Simulation summary

## ScSnTe [P4/nmm]
HSE06 results
density of states N(E) averaged over approximately EF ± 0.4 eV: 0.337 states/eV per atom

## ZrTiAs2Te2 [#44], v_Ti^0, 30-site supercell
OFR2 results
density of states N(E) averaged over approximately EF ± 0.4 eV: 0.408 states/eV per atom

## CaIn3 [#194]
LDA results
density of states N(E) averaged over approximately EF ± 0.4 eV: 0.524 states/eV per atom

## 1T-NbSe2, Ni_Nb, 25% Ni-doped
r2SCAN results
density of states N(E) averaged over approximately EF ± 0.4 eV: 0.564 states/eV per atom

## SrCuGa6 [#123]
vdW-DF2 results
density of states N(E) averaged over approximately EF ± 0.4 eV: 0.267 states/eV per atom

## TaNbSn4 [I4/mcm]
optB86b-vdW results
density of states N(E) averaged over approximately EF ± 0.4 eV: 0.594 states/eV per atom

## W4MoGe5Si5 [Cm], neutral W-on-Si antisite (site 4 of 5), 30-atom cell
PBEsol results
density of states N(E) averaged over approximately EF ± 0.4 eV: 0.304 states/eV per atom

## gamma TiAl, v_Al^0, 32-site supercell
r2SCAN results
density of states N(E) averaged over approximately EF ± 0.4 eV: 0.834 states/eV per atom